Simulation summary

We ran DFT-r2SCAN on the neutral C interstitial (C<sub>i</sub>) in PdNiSi<sub>4</sub> (R-3m) (supercell of 24 atoms) and found that its density of states within about 0.4 eV of the Fermi level is 0.260 states/eV per atom.